Simulation summary

## Cs₃Ti₂Br₉ (Cmc2₁, no. 36)
HSE06 results
calculated band gap: 2.31 eV

## ThCN (C2/m)
HSE06 results
calculated band gap: 2.39 eV

## Cs2LiFeBr6 (Fm-3m)
HSE06 results
calculated band gap: 2.31 eV

## Rb2Ag2ThTe4 (C2/m)
HSE06 results
calculated band gap: 1.19 eV

## BaRu(AsO4)2 (P-3)
HSE06 results
calculated band gap: 1.93 eV

## Mg₂GeI₆ (P-31m, no. 162)
HSE06 results
calculated band gap: 3.41 eV

## 6H-perovskite Ba₃ZrIr₂O₉
HSE06 results
calculated band gap: 1.06 eV

## Zr₆GaAl (P-6m2, no. 187)
r²SCAN results
calculated band gap: 0.00 eV

## TeSO₄ (Cc, no. 9)
HSE06 results
calculated band gap: 4.19 eV

## C2H5N3NaO4PS (P-1)
HSE06 results
calculated band gap: 4.93 eV

## GaVO4 (Cmcm)
GW (G0W0 from r2SCAN) results
calculated band gap: 5.36 eV

## Nb₂Se₂ICl (Imm2, no. 44)
r2SCAN+rVV10 results
calculated band gap: 0.26 eV